Task: estimate the HSE06 on r²SCAN geometries result for an O atom (bonded to 2 In and 1 Ga; 3.09 Å from the defect) at an O vacancy (charge +2; the missing O was bonded to 2 In and 1 Ga; nearest metals In at 2.2 Å, In at 2.4 Å, Ga at 2.8 Å, Ga at 3.1 Å and Ga at 3.4 Å) in amorphous InGaO_x (In/Ga = 1/1) (remark: such values missed their lab check; a learned potential made the glass; includes a lasting rearrangement of the glass).
Answer: quadrupole coupling C_Q of ¹⁷O 5.59 MHz

Task: estimate the r²SCAN result for an O atom (bonded to 1 In and 2 Ga; 3.81 Å from the defect) at interstitial H (charge +1; as a hydroxyl; nearest metals Zn at 2.4 Å, Ga at 2.4 Å, In at 2.4 Å, Ga at 2.8 Å and In at 2.8 Å) in amorphous 1:2:1 indium-gallium-zinc oxide (remark: such values missed their lab check; a learned potential made the glass).
Answer: quadrupole coupling C_Q of ¹⁷O 5.34 MHz and field-gradient asymmetry η 0.36

Q: What does r²SCAN give for an O atom (bonded to 3 Ga; 2.94 Å from the defect) at an O vacancy holding one H (charge +1; as H on metal; the missing O was bonded to 3 Ga; nearest metals Ga at 1.8 Å, Ga at 2.0 Å, Ga at 2.2 Å, Ga at 3.1 Å and Zn at 3.1 Å) in amorphous 1:4:1 indium-gallium-zinc oxide (remark: such values missed their lab check; a learned potential made the glass)?
A: The quadrupole coupling C_Q of ¹⁷O is 5.09 MHz and the field-gradient asymmetry η is 0.68.

Task: estimate the LAK on r²SCAN geometries result for an O atom (bonded to 2 Ga and 1 Zn; 3.63 Å from the defect) at interstitial H (charge -1; as a hydroxyl; nearest metals Zn at 2.6 Å, In at 2.7 Å, Ga at 2.7 Å, Zn at 2.8 Å and Ga at 2.9 Å) in amorphous InGaZnO4 of low density (4.75 g/cm³) (remark: such values missed their lab check; a learned potential made the glass; metals trap two of the electrons, and in HSE06 such forms are almost never as stable as charge +1; includes a lasting rearrangement of the glass; the sign means little, as η is near 1).
Answer: quadrupole coupling C_Q of ¹⁷O 3.94 MHz

Task: estimate the HSE06 on r²SCAN geometries result for an O atom (bonded to 2 Ga and 1 Zn; to 2 Ga and 2 Zn without the defect; 3.20 Å from the defect) at an O vacancy holding one H (charge -1; as H on metal; the missing O was bonded to 1 Ga and 3 Zn; nearest metals Ga at 1.6 Å, Zn at 1.6 Å, Ga at 2.0 Å, Ga at 3.2 Å and Ga at 3.3 Å) in amorphous 1:3:2 indium-gallium-zinc oxide (remark: such values missed their lab check; a learned potential made the glass; it may ionize in a larger cell; metals trap two of the electrons, and in HSE06 such forms are almost never as stable as charge +1).
Answer: quadrupole coupling C_Q of ¹⁷O -3.86 MHz

Q: What does HSE06 on r²SCAN geometries give for an O atom (bonded to 2 In and 2 Ga; 2.52 Å from the defect) at interstitial H (charge -1; as H on metal; nearest metals In at 1.9 Å, In at 2.0 Å, Ga at 3.2 Å, Ga at 3.3 Å and In at 3.3 Å) in amorphous 2:1:1 indium-gallium-zinc oxide (remark: such values missed their lab check; a learned potential made the glass; usually not the lowest form at this charge)?
A: The quadrupole coupling C_Q of ¹⁷O is 4.36 MHz.

Task: estimate the r²SCAN with semicore states result for an O atom (bonded to 2 Ga at 1.78 Å) in amorphous GaZnO_x (Ga/Zn = 1/1) (melt-quench model no. 1, without defects) (remark: such values missed their lab check; a learned potential made the glass).
Answer: quadrupole coupling C_Q of ¹⁷O -4.99 MHz

Task: estimate the r²SCAN result for an O atom (bonded to 4 Zn at 1.91 to 1.97 Å) in amorphous GaZnO_x (Ga/Zn = 1/5) (melt-quench model no. 1, without defects) (remark: such values missed their lab check; a learned potential made the glass).
Answer: quadrupole coupling C_Q of ¹⁷O 0.92 MHz and field-gradient asymmetry η 0.43

Q: What does r²SCAN give for an O atom (bonded to 1 In, 1 Ga and 1 Zn at 1.85 to 2.15 Å) in amorphous In-Ga-Zn oxide (In:Ga:Zn = 2:2:1) (defect-free, quenched sample 4) (remark: such values missed their lab check; a learned potential made the glass)?
A: The quadrupole coupling C_Q of ¹⁷O is 4.11 MHz and the field-gradient asymmetry η is 0.45.

Task: estimate the LAK on r²SCAN geometries result for an O atom (bonded to 1 In and 1 Ga; 3.89 Å from the defect) at an O vacancy (charge +2; the missing O was bonded to 2 In and 2 Ga; nearest metals Ga at 2.3 Å, In at 2.3 Å, Ga at 2.6 Å, In at 2.6 Å and In at 3.4 Å) in amorphous 4:2:3 indium-gallium-zinc oxide (remark: such values missed their lab check; a learned potential made the glass; the sign means little, as η is near 1).
Answer: quadrupole coupling C_Q of ¹⁷O 4.87 MHz

Q: What does r²SCAN with semicore states give for an O atom (bonded to 3 In at 2.08 to 2.38 Å) in amorphous In2O3 (defect-free, quenched sample 4) (remark: such values missed their lab check; a learned potential made the glass)?
A: The quadrupole coupling C_Q of ¹⁷O is 3.94 MHz.

Task: estimate the HSE06 on r²SCAN geometries result for an O atom (bonded to 1 In, 1 Ga and 1 Zn; 3.05 Å from the defect) at an O vacancy holding one H (charge +1; as H on metal; the missing O was bonded to 2 In and 2 Zn; nearest metals Zn at 1.9 Å, In at 2.0 Å, In at 2.2 Å, Zn at 2.4 Å and Zn at 3.0 Å) in amorphous 5:1:6 indium-gallium-zinc oxide (remark: such values missed their lab check; a learned potential made the glass; the sign means little, as η is near 1).
Answer: quadrupole coupling C_Q of ¹⁷O 3.86 MHz

Q: What does LAK on r²SCAN geometries give for an O atom (bonded to 3 In and 1 Zn at 2.03 to 2.27 Å) in amorphous 2:1:2 indium-gallium-zinc oxide (melt-quench model no. 4, without defects) (remark: such values missed their lab check; a learned potential made the glass)?
A: The quadrupole coupling C_Q of ¹⁷O is -2.95 MHz.

Q: What does r²SCAN with semicore states give for an O atom (bonded to 4 In at 2.07 to 2.41 Å) in amorphous 10:1:1 indium-gallium-zinc oxide (melt-quench model no. 3, without defects) (remark: such values missed their lab check; a learned potential made the glass)?
A: The quadrupole coupling C_Q of ¹⁷O is 3.70 MHz.

Task: estimate the HSE06 on r²SCAN geometries result for an O atom (bonded to 4 In; 2.88 Å from the defect) at an O vacancy holding two H (charge +2; as one H on metal and a hydroxyl; the missing O was bonded to 1 In and 2 Ga; nearest metals In at 1.8 Å, Ga at 1.8 Å, Ga at 2.7 Å, Ga at 2.9 Å and Ga at 3.5 Å) in amorphous InGaO_x (In/Ga = 3/1) (remark: such values missed their lab check; a learned potential made the glass).
Answer: quadrupole coupling C_Q of ¹⁷O 2.61 MHz

Q: What does r²SCAN give for an O atom (bonded to 1 Ga and 2 Zn at 1.84 to 2.02 Å) in amorphous 3:1:2 indium-gallium-zinc oxide (melt-quench model no. 3, without defects) (remark: such values missed their lab check; a learned potential made the glass)?
A: The quadrupole coupling C_Q of ¹⁷O is -4.44 MHz and the field-gradient asymmetry η is 0.80.